LiMn6Sn6 (space group P6/mmm)
functional: r²SCAN
ΔHf: -0.1 eV per atom

monoclinic Ag1 Ce1 F6 Rb2 (space group P21/c, no. 14)
functional: r2SCAN+U
ΔHf: -3.2 eV per atom

hexagonal Ir3 Nb5 (space group P63/mcm, no. 193)
functional: r²SCAN
ΔHf: -0.4 eV per atom

tetragonal Al1 Ge1 W1 (space group I4mm, no. 107)
functional: GGA-PBE
ΔHf: 0.0 eV per atom